1. Rb<sub>2</sub>Sr<sub>2</sub>Ca<sub>5</sub> (#63): r2SCAN+rVV10 formation energy from the elements 0.0 eV/atom
2. Sc<sub>3</sub>Mg<sub>2</sub>Mo<sub>6</sub>In<sub>4</sub>C<sub>6</sub> (#165): r2SCAN formation energy from the elements -0.3 eV/atom